Calculated properties

Compound; Symmetry; System; Method; Remark; Result
Ca4AuAg2In; R-3m; La_{Ca} (14-fold site), 1-in-16 replacement; DFT (r2SCAN); -; density of states within about 0.4 eV of the Fermi level 0.542 states/eV per atom
Pb4SeTe3; Pmmm; Sb substituting for Pb (site 2 of 3), 1 in 16; mBEEF; doubtful: it includes the strain energy of another functional's geometry; substitution energy 1.32 eV
(110) Ti4AlSb surface; C2/m; 6.8 Å thick layer; DFT (r2SCAN); -; surface energy 1.99 J/m²
NaHClBr; Cm; -; DFT (r2SCAN); -; mean electron effective mass 0.41 electron masses